DFT results

- polar orthorhombic (Pca21) HfO2 with Sn on 6.25% of the cation sites, (111) film at 0% biaxial strain, one quasi-random Hf30Sn2O64 cell: r²SCAN+rVV10 mean Born effective charge of Sn 4.55 e, mean Born effective charge of Hf 5.19 e, mean Born effective charge of O -2.58 e